AlRuTh (P-62m), (11-21) facet by r²SCAN => surface formation energy 1.4 J/m^2
B2 RuNb, (211) facet by r²SCAN => surface formation energy 2.1 J/m^2
ZnGa2S4 (P21/m), (001) surface by r2SCAN+rVV10 => surface formation energy 0.1 J/m^2
PtLa (P-6m2), (10-11) facet by r2SCAN+rVV10 => surface formation energy 0.9 J/m^2